DFT results

1. NiV12Si3 (Pmmm), neutral Si-on-vanadium antisite (Si_V) (site 1 of 5), calculated in a cell of 32 atoms: r2SCAN electronic density of states near the Fermi level (within about 0.4 eV) 0.986 states/eV per atom
2. AlCoRuTi (110) surface (F-43m), thickness t = 8.3 Å: r²SCAN+rVV10 electronic density of states near the Fermi level (within about 0.2 eV) 0.496 states/eV per atom
3. HgScCsF6 (P312), neutral H interstitial (H_i), calculated in a cell of 27 atoms: HSE06 theoretical widest band gap in the vicinity of the Fermi level 2.801 eV, theoretical energy gap between occupied and unoccupied states 1.568 eV, total spin magnetic moment of the cell 1 μ_B, largest atomic spin magnetic moment 0.324 μ_B
4. ordered Sn0.4375Ge0.5625 (P3m1): LC-ωPBE theoretical widest band gap in the vicinity of the Fermi level 0.299 eV, theoretical energy gap between occupied and unoccupied states 0.299 eV
5. SnGa2Y4Ge3 (Cm): PBEsol ΔEf -0.76 eV atom⁻¹
6. GaHg2CsTe4 (001) surface (I222), thickness t = 18.9 Å: r2SCAN conduction band minimum below the vacuum level 3.81 eV
7. Ga4V2Zr (I4/mmm), Sc incorporated on the Zr sublattice (Sc_Zr), substituted fraction x = 1/4: r2SCAN energy of substitution -0.06 eV
8. UCaBa2O6 (010) surface (P21/c), thickness t = 12.2 Å: PBEsol theoretical band gap Eg 1.45 eV
9. Zr2Ta2WC5 (C2/m): r2SCAN lattice parameter a 10.62 Å, b lattice parameter 3.201 Å, c 7.852 Å
10. Al5In2P4Sb3 (Cm), neutral P-on-Sb antisite (P_Sb) (next to 3 Al and 1 In), vs. pure elements, 70 atoms/cell: LDA (remark: doubtful: it includes the strain energy of another functional's geometry) defect formation enthalpy ΔHf -0.50 eV
11. AgCaGe2 (Pnma), Y incorporated on the Ca sublattice (Y_Ca), substituted fraction x = 1/8: HSE06 energy of substitution -0.55 eV
12. Ge2SbTe3 (P21/m): vdW-DF-cx (remark: doubtful: it includes the strain energy of another functional's geometry) ΔEf 0.00 eV atom⁻¹